Calculated properties

Calculations on adsorbed Ta(CH3)3Cl2 + adsorbed Al → adsorbed Ta(CH3)3Cl + adsorbed AlCl on Al-terminated Al3Ta(110) with harmonic transition-state theory on RPBE//rev-vdW-DF2 (remark: the path may rise further; only an estimate, as no saddle converged) yield a log10 of the backward rate constant in s⁻¹ (300 °C, per site at unit coverages) of 3.1.